Simulation summary

With r2SCAN+rVV10, we obtain for a two-layer SnP$_2$S$_6$ slab a normal stiffness of 49.6 GPa/nm, a shear stiffness of 12.5 GPa/nm and a gap between the layers' outermost nuclei of 3.21 Å.

Calculations on a two-layer FeGa$_2$S$_4$ slab with r2SCAN+rVV10 yield a normal stiffness of 46.8 GPa/nm, a shear stiffness of 12.0 GPa/nm and a gap between the layers' outermost nuclei of 3.19 Å.

With r2SCAN+rVV10, we obtain for bilayer TaOI2 (remark: this method failed a lab check: normal stiffness) a normal stiffness of 39.5 GPa/nm.

With r2SCAN+rVV10, we obtain for bilayer Ca(OH)2 (remark: this method failed a lab check: normal stiffness) a normal stiffness of 118 GPa/nm.

With r2SCAN+rVV10, we obtain for bilayer NaTaCl6 (remark: this method failed a lab check: normal stiffness) a normal stiffness of 31.4 GPa/nm.

With r2SCAN+rVV10, we obtain for a two-layer Nb$_2$PdS$_6$ slab a normal stiffness of 65.4 GPa/nm, a shear stiffness of 25.8 GPa/nm and a gap between the layers' outermost nuclei of 2.25 Å.

Calculations on a two-layer HfGeTe slab with r2SCAN+rVV10 yield a normal stiffness of 35.7 GPa/nm, a shear stiffness of 35.2 GPa/nm and a gap between the layers' outermost nuclei of 3.03 Å.

Calculations on a two-layer TiSe$_2$ slab with r2SCAN+rVV10 yield a normal stiffness of 66.4 GPa/nm, a shear stiffness of 22.3 GPa/nm and a gap between the layers' outermost nuclei of 3.06 Å.

With r2SCAN+rVV10, we obtain for bilayer MoO3 (remark: this method failed a lab check: normal stiffness) a normal stiffness of 64.9 GPa/nm.

Calculations on bilayer TaNiTe5 with r2SCAN+rVV10 yield a normal stiffness of 58.1 GPa/nm, a shear stiffness of 11.7 GPa/nm and a gap between the layers' outermost nuclei of 2.26 Å.

Calculations on a two-layer TaCo$_2$Te$_2$ slab with r2SCAN+rVV10 yield a normal stiffness of 54.5 GPa/nm, a shear stiffness of 13.7 GPa/nm and a gap between the layers' outermost nuclei of 3.54 Å.